First-principles data

With DFT (PBEsol), we obtain for the band of the skeletal bend at Si bonded to C and three O (mixed with the symmetric Si-O stretch of O bonded to two Si; the higher in wavenumber of 2 such; one mode per cell) at the reacting site after the step O-H* + SiPh(OMe)3 → O-SiPh(OMe)2* + MeOH on SiO2 (amorphous, surface OH: 4.1 nm⁻²) (1.5 nm² surface cell) (remark: not checked against measurements; one small patch, and a learned potential made the glass; the product may have lower forms; less sure, as it couples to atoms that were held) an IIR per cell (E ⊥ surface) of 2.9 km/mol.